Calculated properties

| Compound | Method | Remark | Refractive index at 633 nm |
|---|---|---|---|
| amorphous Si76H24 at 2.329 g/cm³ | r2SCAN with HSE06's shift | a learned potential made the glass; this method failed a lab check: refractive index | 3.873 |
| glassy (In₂O₃)₀.₇₅₄(SnO₂)₀.₂₄₆ | r2SCAN with HSE06's shift | a learned potential made the glass | 2.163 |
| glassy (In₂O₃)₀.₇₂(Ga₂O₃)₀.₂(Al₂O₃)₀.₀₈ | r2SCAN with HSE06's shift | a learned potential made the glass | 2.045 |
| amorphous In65Zn28Ga7 oxide | r2SCAN with HSE06's shift | a learned potential made the glass | 2.140 |
| glassy 76.5SiO₂·14.2Na₂O·9.3La₂O₃ | r2SCAN with HSE06's shift | a learned potential made the glass | 1.579 |
| amorphous In38Ga33Zn29 oxide | r2SCAN with HSE06's shift | a learned potential made the glass | 2.042 |
| amorphous Zn67In20Ga13 oxide | r2SCAN with HSE06's shift | a learned potential made the glass | 2.080 |
| glassy (In₂O₃)₀.₂₆₅(Ga₂O₃)₀.₂₅(ZnO)₀.₄₈₅ | r2SCAN with HSE06's shift | a learned potential made the glass | 2.044 |
| amorphous Sn72Ga18In10 oxide | r2SCAN with HSE06's shift | a learned potential made the glass | 2.062 |
| glassy (Ga₂O₃)₀.₆₃₉(SnO₂)₀.₃₆₁ | r2SCAN with HSE06's shift | a learned potential made the glass | 1.939 |
| amorphous In65Sn15Al13Ga7 oxide | r2SCAN with HSE06's shift | a learned potential made the glass | 2.058 |
| glassy 27.9In₂O₃·52.9SnO₂·13.2Ga₂O₃·5.9Al₂O₃ | r2SCAN with HSE06's shift | a learned potential made the glass | 2.039 |
| glassy Si₅₇N₁₇H₂₆ (at.%, 2.455 g/cm3) | r2SCAN with HSE06's shift | a learned potential made the glass; this method failed a lab check: refractive index | 3.341 |
| glassy (Ga₂O₃)₀.₄₀₉(In₂O₃)₀.₄₀₉(ZnO)₀.₁₈₂ | r2SCAN with HSE06's shift | a learned potential made the glass | 2.033 |
| glassy (In₂O₃)₀.₄₆(ZnO)₀.₅₄ | r2SCAN with HSE06's shift | a learned potential made the glass | 2.157 |
| glassy 29.9In₂O₃·28.6GeO₂·24.7SnO₂·16.9ZnO | r2SCAN with HSE06's shift | a learned potential made the glass | 2.039 |
| glassy Si₀.₆₁La₀.₂₃B₀.₁₁Al₀.₀₅O₀.₈₈₄N₀.₆₁₄ | r2SCAN with HSE06's shift | a learned potential made the glass | 1.875 |
| glassy Si₇₀N₂₂H₈ (at.%, 2.144 g/cm3) | r2SCAN with HSE06's shift | a learned potential made the glass; this method failed a lab check: refractive index | 3.386 |
| glassy (SnO₂)₀.₇₀₁(In₂O₃)₀.₂₉₉ | r2SCAN with HSE06's shift | a learned potential made the glass | 2.116 |
| glassy 56.1In₂O₃·24.4ZnO·6.5Ga₂O₃·13SnO₂ | r2SCAN with HSE06's shift | a learned potential made the glass | 2.125 |
| glassy (SnO₂)₀.₇₈(GeO₂)₀.₂₂ | r2SCAN with HSE06's shift | a learned potential made the glass | 2.030 |
| glassy 38ZnO·35.4SnO₂·15.2In₂O₃·11.4Ga₂O₃ | r2SCAN with HSE06's shift | a learned potential made the glass | 2.057 |
| glassy (In₂O₃)₀.₃₅₉(ZnO)₀.₄₇₃(Ga₂O₃)₀.₁₆₈ | r2SCAN with HSE06's shift | a learned potential made the glass | 2.072 |
| amorphous Sn51In49 oxide | r2SCAN with HSE06's shift | a learned potential made the glass | 2.105 |